r2SCAN on HSE06 geometries run on hexagonal GaN, pair made of Be in an interstitial position and Fe incorporated on the Ga sublattice (Be_{i}–Fe_{Ga}), charge +1, spin 2, about Cs symmetry, nucleus: Ga with 4 N at 1.92 to 1.96 Å, 2.98 Å from the atom with the most spin, mean of 2 alike (remark: the isotropic part lacks core polarization; in a test radical the isotropic part was over 25% off the all-electron value) finished: isotropic hf interaction constant a of ⁶⁹Ga = 9.47 MHz, ⁶⁹Ga anisotropic hyperfine parameter b (A∥ = a + 2b) = 0.91 MHz